Calculated properties

CdAlAsSe (R3m, No. 160) was studied in DFT-PBEsol, where its calculated band gap equals 1.0 eV.
AlNbO$_{4}$ (I-4m2, No. 119) (ε$_{biax}$ = +2% in the (001) plane, all other strains zero) was studied in SCAN, where its energy relative to the unstrained cell equals 12.71 meV/atom and its mean in-plane stress, positive in tension equals 8.990 GPa.
HgMg$_{3}$Te$_{3}$Se (R3m, No. 160) was studied in DFT (LDA), where its hole mass (harmonic mean over directions) equals 0.271 m_e.
Within DFT-HSE06, MgAg3B (P63/mmc) (remark: doubtful: it includes the strain energy of another functional's geometry) is found to have a formation energy of 0.3 eV per atom.
Within PET-MAD-S 1.6 (machine-learned potential), Sc$_{2}$SiTe (R3m, No. 160) is found to have a formation energy of -1.0 eV per atom.
BeCd$_{2}$Te$_{3}$ (P3m1, No. 156) (+2.4% biaxial strain parallel to (0001)) was studied in mBEEF, where its energy relative to the unstrained cell equals 7.116 meV/atom and its mean in-plane stress, positive in tension equals 1.722 GPa.
Within r2SCAN+D3(BJ), Hf$_{3}$Sb (Pm-3n, No. 223) (cell parameters taken from Ti$_{3}$Sb) is found to have a density of states within about 0.2 eV of the Fermi level of 0.924 states/eV per atom.
TiTaCu2Ge4 (P4mm) was studied in DFT-r2SCAN, where its calculated band gap equals 0.0 eV.
La$_{2}$NiGa (Amm2, No. 38) was studied in DFT-PBEsol, where its formation energy equals -0.4 eV per atom.
Within DFT (LDA), Ti2Co2Ag (Immm) is found to have a net magnetic moment of 0.0 μB per atom.
Within DFT-r2SCAN, SrAg5 (F-43m) (at 1 GPa) (remark: without LO-TO splitting) is found to have a highest zone-center phonon frequency of 220 cm⁻¹.
Within DFT-PBEsol, ScHfRuFe (F-43m, No. 216) is found to have a lowest optical phonon at the zone centre (negative if imaginary) of 167.0 cm⁻¹.
TlFeB$_{2}$O$_{6}$ (R-3, No. 148) was studied in DFT-r2SCAN (remark: not the ground state), where its net magnetic moment equals 0.5 μB per atom.
RbHS (Cmcm, No. 63) (pressure: 1.5 GPa) was studied in DFT-r2SCAN, where its calculated band gap equals 3.7 eV.
YPt$_{5}$Te (P4/mmm, No. 123) was studied in DFT-r2SCAN, where its resistivity from phonons at 300 K (in the basal plane) equals 36.47 μΩ cm, its resistivity from phonons at 300 K (along c) equals 32.81 μΩ cm, its electron-phonon coupling constant λ equals 0.416 and its electrons' mean free path at 300 K equals 6.526 nm.
Within DFT-r2SCAN, ScGe$_{2}$ (Cmcm, No. 63) is found to have a lattice constant a of 3.874 Å, a lattice constant b of 15.03 Å, a lattice constant c of 3.788 Å, a density of 5.729 g/cm³, a mean distance to the nearest neighbour of 2.681 Å and a shortest distance from Ge to its first shell of neighbours of 2.534 Å.